First-principles data

Compound & System & Method & Remark & Result \\
\hline
amorphous oxide of Ga and Zn in the atomic ratio 2:1 & Ga atom (neighbours O at 1.84, 1.86 and 1.89 Å; H at 1.56 Å; nearest metal Ga at 2.78 Å; 1.56 Å from the defect) at an O vacancy holding one H (charge -1; as H on metal; the missing O was bonded to 3 Ga; nearest metals Ga at 1.2 Å, Ga at 1.8 Å, Ga at 2.8 Å, Ga at 2.9 Å and Zn at 3.5 Å) & DFT (r2SCAN) & not checked against measurements; a learned potential made the glass; metals trap two of the electrons; without the cell's charged background, about 0.2 eV higher per unit of positive charge; with the core hole its sign may differ & initial-state contribution to the Ga 1s binding energy shift from the average over Ga atoms in the defect-free film -0.22 eV; Ga 1s binding energy shift in the initial-state approximation, relative to the same atom without the defect -0.33 eV \\
amorphous oxide of Ga and Zn in the atomic ratio 5:1 & Ga atom (bonded to 4 O; to 5 O without the defect; 3.51 Å from the defect) at an O vacancy holding two H (charge 0; as two H on metals; the missing O was bonded to 3 Ga; nearest metals Ga at 1.7 Å, Ga at 1.9 Å, Ga at 2.0 Å, Ga at 3.2 Å and Zn at 3.2 Å) & DFT (r2SCAN) & not checked against measurements; a learned potential made the glass; includes a lasting rearrangement of the glass; with the core hole its sign may differ & initial-state contribution to the Ga 1s binding energy shift from the average over Ga atoms in the defect-free film 0.77 eV; Ga 1s binding energy shift in the initial-state approximation, relative to the same atom without the defect 0.90 eV \\
non-crystalline Ga2O3 & Ga atom (bonded to 4 O; 3.44 Å from the defect) at an O vacancy holding one H (charge -1; as H on metal; the missing O was bonded to 3 Ga; nearest metals Ga at 1.5 Å, Ga at 1.8 Å, Ga at 2.2 Å, Ga at 3.3 Å and Ga at 3.4 Å) & DFT (r2SCAN) & not checked against measurements; a learned potential made the glass; metals trap two of the electrons; without the cell's charged background, about 0.2 eV higher per unit of positive charge; with the core hole its sign may differ & initial-state contribution to the Ga 1s binding energy shift from the average over Ga atoms in the defect-free film -0.12 eV; Ga 1s binding energy shift in the initial-state approximation, relative to the same atom without the defect -0.14 eV \\
amorphous In-Ga oxide (In:Ga = 3:1) & Ga atom (neighbours O at 1.82, 1.82, 1.86 and 1.90 Å; nearest metal Ga at 3.17 Å), defect-free, quenched sample 7 & DFT (r2SCAN) & not checked against measurements; a learned potential made the glass & initial-state contribution to the Ga 1s binding energy shift from the average over Ga atoms in the defect-free film -0.41 eV \\
amorphous In-Ga-Zn oxide (In:Ga:Zn = 1:4:1) & Ga atom (bonded to 4 O; 2.69 Å from the defect) at an O vacancy holding one H (charge -1; as H on metal; the missing O was bonded to 2 Ga and 1 Zn; nearest metals Ga at 1.5 Å, Ga at 1.5 Å, Zn at 2.1 Å, Zn at 3.5 Å and Zn at 3.6 Å) & DFT (r2SCAN) & not checked against measurements; a learned potential made the glass; metals trap two of the electrons, and in HSE06 such forms are almost never as stable as charge +1; without the cell's charged background, about 0.2 eV higher per unit of positive charge; with the core hole its sign may differ & initial-state contribution to the Ga 1s binding energy shift from the average over Ga atoms in the defect-free film 0.03 eV; Ga 1s binding energy shift in the initial-state approximation, relative to the same atom without the defect -0.03 eV \\